calcite-type AlBO3 (space group R-3c) was studied in PBE0, where its calculated E_gap equals 8.75 eV.
KAsF6 (space group Fm-3m) was studied in PBE0, where its calculated E_gap equals 9.23 eV.
rhombohedral K2IBr3 (space group R-3m, #166) was studied in r2SCAN, where its calculated E_gap equals 2.12 eV.
Within HSE06, BaTiF6 (space group R-3m) is found to have a calculated E_gap of 6.71 eV.
rhombohedral LuOCl (lutetium oxychloride) (space group R-3m, #166) was studied in r²SCAN+rVV10, where its calculated E_gap equals 4.93 eV.
Within HSE06, tetragonal AcOF (actinium oxyfluoride) (space group P4/nmm, #129) is found to have a calculated E_gap of 5.46 eV.
Within HSE06, orthorhombic KMnO4 (potassium permanganate) (space group Pnma, #62) is found to have a calculated E_gap of 3.32 eV.
rhombohedral Ca5Sb2Te3Cl10 (space group R-3m, #166) was studied in HSE06, where its calculated E_gap equals 1.14 eV.
Within HSE06, orthorhombic K3AuGe4 (space group Pmmn, #59) is found to have a calculated E_gap of 1.17 eV.
Within HSE06, LiNbN2 (space group R-3m) is found to have a calculated E_gap of 1.05 eV.
Within DD-RSH-CAM with spin-orbit coupling, In2TeCl6 (space group Fm-3m) is found to have a calculated E_gap of 3.72 eV.
CsVTe2 (space group P4222) was studied in r²SCAN+rVV10, where its calculated E_gap equals 0.00 eV.
Experiment gives Co (P63/mmc) a band gap of 0 eV (a metal, no gap). Co (space group P-3m1) was studied in r2SCAN, where its calculated E_gap equals 0.00 eV.
trigonal Cs2PbMo2O8 (space group P-3m1, #164) was studied in HSE06, where its calculated E_gap equals 4.93 eV.
monoclinic LaLuO2F2 (space group P2/c, #13) was studied in DD-r²SCANH with spin-orbit coupling, where its calculated E_gap equals 7.85 eV.
Within HSE06, tetragonal CsNaSe (space group P4/nmm, #129) is found to have a calculated E_gap of 3.00 eV.